{"formula": "Ge0.75Cd0.25Se", "sg": "Pnma, no. 62", "case": "random solid solution", "xc": "r2SCAN+rVV10", "remark": "The cell didn't keep the structure that is given, since its atoms moved up to 2.6 Å from their sites and it was strained by 11%, so its values are those of a distorted form", "⟨Ge–Se⟩ bond length [angstrom]": 2.56, "⟨Cd–Se⟩ bond length [angstrom]": 2.84}